crystal; symmetry; system; method; remark; result; experiment
wurtzite InP; -; -; DFT (PBE); -; "polycrystalline shear modulus in the Voigt-Reuss-Hill approximation 30.93 GPa; isotropic Young's modulus in the Voigt–Reuss–Hill (VRH) scheme 79.07 GPa; elastic modulus C11 104.3 GPa; elastic modulus C12 42.23 GPa; elastic modulus C13 30.47 GPa"; InP (F-43m): shear modulus = 33 GPa, Young's modulus = 89 GPa
tetragonal Br2 Cl1 Cs1 Pb1; P4/mmm; -; PET-OMAD-S (machine-learned potential); -; "polycrystalline shear modulus in the Voigt-Reuss-Hill approximation 7.70 GPa; isotropic Young's modulus in the Voigt–Reuss–Hill (VRH) scheme 20.67 GPa; elastic modulus C11 51.85 GPa; elastic modulus C12 5.74 GPa; elastic modulus C13 7.04 GPa; elastic modulus C33 53.87 GPa"; -
rhombohedral magnesium tin nitride (MgSnN2); R3m; -; PW91; -; "polycrystalline shear modulus in the Voigt-Reuss-Hill approximation 52.36 GPa; isotropic Young's modulus in the Voigt–Reuss–Hill (VRH) scheme 135.0 GPa; elastic modulus C11 198.5 GPa; elastic modulus C12 68.33 GPa; elastic modulus C13 52.56 GPa; elastic modulus C33 214.8 GPa"; -
Mg7Mn; Fm-3m; -; MACE-MPA-0 (machine-learned potential); not the ground state; "polycrystalline shear modulus in the Voigt-Reuss-Hill approximation 19.64 GPa; isotropic Young's modulus in the Voigt–Reuss–Hill (VRH) scheme 51.20 GPa; elastic modulus C11 54.96 GPa; elastic modulus C12 37.59 GPa; elastic modulus C44 33.60 GPa; Voigt-Reuss-Hill Poisson ratio ν_VRH 0.303"; -
monoclinic scandium gallium aluminum nitride (Sc3Ga2AlN6); C2/m; -; PET-MAD-S 1.6 (machine-learned potential); -; "polycrystalline shear modulus in the Voigt-Reuss-Hill approximation 132.0 GPa; isotropic Young's modulus in the Voigt–Reuss–Hill (VRH) scheme 328.0 GPa"; -
cubic aluminum phosphide (AlP); F-43m; constrained to the AlAs lattice; DFT (PBEsol); -; "polycrystalline shear modulus in the Voigt-Reuss-Hill approximation 43.79 GPa; isotropic Young's modulus in the Voigt–Reuss–Hill (VRH) scheme 102.9 GPa; elastic modulus C11 95.86 GPa; elastic modulus C12 31.16 GPa; elastic modulus C44 53.64 GPa"; -
monoclinic Ge1 Ni2 Pd2 Si3; Pm; -; MACE-MPA-0 (machine-learned potential); -; "polycrystalline shear modulus in the Voigt-Reuss-Hill approximation 61.56 GPa; isotropic Young's modulus in the Voigt–Reuss–Hill (VRH) scheme 162.4 GPa; Voigt-Reuss-Hill Poisson ratio ν_VRH 0.320; polycrystalline longitudinal sound velocity 5.636 km s⁻¹; polycrystalline transverse sound velocity 2.902 km s⁻¹; Debye characteristic temperature from elastic data 403.0 K"; -
rhombohedral cesium lanthanum chloride (CsLaCl4); R-3m; -; SevenNet-l3i5 (machine-learned potential); -; "polycrystalline shear modulus in the Voigt-Reuss-Hill approximation 6.85 GPa; isotropic Young's modulus in the Voigt–Reuss–Hill (VRH) scheme 18.36 GPa; elastic modulus C11 28.53 GPa; elastic modulus C12 19.87 GPa; elastic modulus C13 12.92 GPa; elastic modulus C33 25.30 GPa"; -